DFT results

SOGGA run on AuAsTe (Pnma, #62), neutral interstitial As (As_i), 24-atom supercell, referenced to the pure elements (remark: doubtful: it includes the strain energy of another functional's geometry) finished: energy of formation = 0.7 eV